At the r²SCAN+rVV10 level, the reaction O-SiI3* + H2O → O-SiI2(OH)* + HI (co-reactant's ligand exchange; following O-H* + SiI4 → O-SiI3* + HI; the grafted Si is bonded to one O of the surface) on SiO<sub>2</sub>(101) (α-cristobalite, 4.9 single silanols/nm²) (cell area 1.63 nm²) (remark: so low a frequency is only rough) shows a lower bound on the transition state's imaginary frequency of 67 cm-1.